Computed values

Calculations on ordered SiS0.5Te1.5 (Cm, No. 8) with r²SCAN+D3(BJ) yield a hole effective mass m_h* harmonically averaged over directions of 1.363 mₑ and a highest zone-center phonon frequency of the computed cell of 522.0 cm-1. With PET-MAD-S 1.6+D3(BJ) (machine-learned potential), we obtain for ordered Cd0.375Hg0.25Zn0.375S (P3m1, No. 156) (-3% biaxial strain in the (0001) plane, other dimensions held) a strain energy E_s of 18.78 meV per atom and an average in-plane normal stress (+ tensile, − compressive) of -4.647 GPa. With DFT (PBEsol), we obtain for HgTl2PbCl4 (C2/m) (-1% biaxial strain in the (100) plane) a mean atomic volume of 29.4 Å^3/atom. With DD-r²SCANH, we obtain for ScGaAl2N4 (R3m) a calculated band gap E_g of 4.37 eV. Calculations on ZnBaSi3 (I-4m2, No. 119) with DFT (PBEsol) yield a lowest Γ-point phonon frequency excluding acoustic modes (imaginary reported as negative) of 113.7 cm-1, an ab-plane electron-phonon resistivity at 300 K of 21.07 micro-ohm cm, a phonon-limited electrical resistivity ρ_c at 300 K of 251.9 micro-ohm cm, a total EPC strength λ of 0.630 and an electronic mean free path ℓ at 300 K of 6.005 nm. With DFT (LDA), we obtain for TaScN2 (P6_3/mmc, No. 194) a mean atomic volume of 10.3 Å^3/atom. Calculations on Mg2CdZnTe4 (Pmm2) with DFT (PBEsol) yield a mean high-frequency relative permittivity of 7.093 and an isotropically averaged refractive index n(λ → ∞) of 2.663. Calculations on ZrAg2 (I4/mmm) (on the lattice of YAg2) with DFT (PBEsol) yield a ρλ perpendicular to the c-axis of 27.51 10⁻¹⁶ Ω m². Calculations on SrLiBi (P63/mmc) with DFT (LDA) yield a hole effective mass m_h* harmonically averaged over directions of 0.108 mₑ. Calculations on CuSiAsTe (R3m) with DFT (PBEsol) (remark: without LO-TO splitting) yield a highest Γ-point phonon frequency of 355 cm-1. With optB88-vdW, we obtain for YAgMgCa (F-43m, No. 216) (+3.6% uniaxial strain along [110]) a mean atomic volume of 25.9 Å^3/atom. Calculations on GaAl2BSb4 (Pm) with DFT (PBEsol) (remark: without LO-TO splitting) yield a highest Γ-point phonon frequency of 522 cm-1.